Calculated properties

At the r2SCAN meta-GGA level, tetragonal ScPtNiZn (space group I-4m2) shows a computed band gap of 0.00 eV.

According to sX-LDA, trigonal SrCa<sub>2</sub>Mg<sub>6</sub>Sb<sub>6</sub> (space group P-31m) has a computed band gap of 1.15 eV.

At the r²SCANh level, tetragonal CaCu<sub>2</sub>SiSe<sub>4</sub> (space group I-42m) shows a computed band gap of 2.27 eV.

At the r²SCAN0 level, monoclinic ordered Mg<sub>0.5</sub>Cd<sub>0.25</sub>Hg<sub>0.25</sub>Te (space group Pm) shows a computed band gap of 2.34 eV.

At the HSE06+D3(BJ) level, trigonal HfSSe (space group P3m1) shows a computed band gap of 0.75 eV.

According to WC, 2H-ZnS (+1% (10-10) biaxial strain) has a computed band gap of 1.93 eV. Experimentally, unstrained ZnS (2H, P63mc) has a band gap of 3.91 eV (2 K, gap at Gamma).

At the HSE12 level, trigonal ordered Cd<sub>0.5</sub>Mg<sub>0.5</sub>S<sub>0.25</sub>Se<sub>0.75</sub> (space group P3m1) shows a computed band gap of 2.56 eV.

At the DD-RSH-CAM level, CdTe (space group R3m) shows a computed band gap of 1.85 eV. As measured, CdTe (F-43m) has a band gap of 1.4 eV (p-type electrode).

At the SCAN+rVV10 level, rhombohedral ordered Cs<sub>0.5</sub>K<sub>0.5</sub>F (space group R-3m) (lattice parameters set to RbKF<sub>2</sub> values) shows a computed band gap of 6.48 eV.

According to LDA+SOC, tetragonal NiAu (space group P4/nmm) (P = 2 GPa) has a computed band gap of 0.00 eV.

According to r2SCAN meta-GGA, monoclinic NaTlSe<sub>3</sub> (space group Cm) (remark: doubtful: it relaxed to a cell whose proportions differ from the given one's by over 8%) has a computed band gap of 0.94 eV.

At the DD-PBE0+SOC level, orthorhombic ordered Ta<sub>0.5</sub>Nb<sub>0.5</sub>VO<sub>5</sub> (space group Amm2) shows a computed band gap of 3.25 eV.

According to mTASK, trigonal SrCaNI (space group P-3m1) (-0.5% (0001) biaxial strain) has a computed band gap of 3.57 eV.

At the HSE12s level, cubic MgRhCuGa (space group F-43m) shows a computed band gap of 0.00 eV.

At the DFT (PBEsol) level, rhombohedral TlPF<sub>6</sub> (space group R-3m) shows a computed band gap of 6.04 eV.

At the MS-B86bl level, YAuSTe (space group R-3m) shows a computed band gap of 0.00 eV.

At the HSE06 hybrid DFT level, trigonal GeSi<sub>6</sub>C (space group P3m1) (+0.5% (0001) biaxial strain) shows a computed band gap of 0.00 eV.

At the DFT-LDA level, MgNi (space group P4/mmm) shows a computed band gap of 0.00 eV.

At the TPSS level, rhombohedral B<sub>3</sub>N<sub>2</sub>As (space group R32) (lattice parameters set to B<sub>3</sub>N<sub>2</sub>P values) shows a computed band gap of 1.15 eV.

At the DFT-LDA level, tetragonal InPtPd<sub>2</sub> (space group P4/mmm) shows a computed band gap of 0.00 eV.

At the HSE06 hybrid DFT level, cubic ScRu<sub>2</sub>Ga (space group Fm-3m) (lattice parameters set to ScCu<sub>2</sub>Ga values) shows a computed band gap of 0.00 eV.

According to DFT (PBEsol), monoclinic Mg<sub>2</sub>PdPtH<sub>8</sub> (space group C2/m) has a computed band gap of 0.00 eV.

At the HSE06 hybrid DFT level, orthorhombic MgScCo<sub>2</sub>Ni<sub>2</sub> (space group Imm2) shows a computed band gap of 0.00 eV.

At the HSE06 hybrid DFT level, hexagonal LaIrZn (space group P-6m2) (under uniaxial strain of +1.6% in the [1-100] direction) shows a computed band gap of 0.00 eV.